Calculated properties

According to rVV10, WSnTe4 in P3m1 has an atomic volume of 30.5 Å³/atom.
According to PBE+U, Mg3Cr4O6F6 in I-43m has an E_f of -2.61 eV per atom.